According to r²SCAN, Cd$_6$S$_4$TeSe (C2) has a mean interatomic distance between selenium and its 6 nearest neighbouring atoms of 2.835 Å and a mean interatomic distance between tellurium and its 6 nearest neighbouring atoms of 2.943 Å.
At the r²SCAN level, Sc$_5$SiSe$_2$S$_2$ (C2/m) shows a mean interatomic distance between selenium and its 6 nearest neighbouring atoms of 2.733 Å and a mean interatomic distance between sulfur and its 6 nearest neighbouring atoms of 2.669 Å.
According to r²SCAN, Ti$_5$Se$_2$S$_2$ (C2/m) has a mean interatomic distance between selenium and its 6 nearest neighbouring atoms of 2.632 Å and a mean interatomic distance between sulfur and its 6 nearest neighbouring atoms of 2.485 Å.
According to PBEsol, Li$_2$MgZrSe$_2$S$_2$ (P2/m) has a mean interatomic distance between selenium and its 6 nearest neighbouring atoms of 2.656 Å and a mean interatomic distance between sulfur and its 6 nearest neighbouring atoms of 2.658 Å.
According to PBEsol, Ga$_{12}$Te$_3$Se$_3$S$_4$ (P2/m) has a mean interatomic distance between selenium and its 6 nearest neighbouring atoms of 2.755 Å and a mean interatomic distance between tellurium and its 6 nearest neighbouring atoms of 2.814 Å.
According to HSE06, Na2Sb2Se3S (Pm) has a mean interatomic distance between selenium and its 6 nearest neighbouring atoms of 2.953 Å and a mean interatomic distance between sulfur and its 6 nearest neighbouring atoms of 2.882 Å.
According to HSE06, Pb$_4$Sn$_2$Te$_3$Se$_3$ (C2/m) has a mean interatomic distance between selenium and its 6 nearest neighbouring atoms of 3.105 Å and a mean interatomic distance between tellurium and its 6 nearest neighbouring atoms of 3.195 Å.
At the r²SCAN level, Sc$_8$SeS$_5$ (Immm) shows a mean interatomic distance between selenium and its 6 nearest neighbouring atoms of 2.682 Å.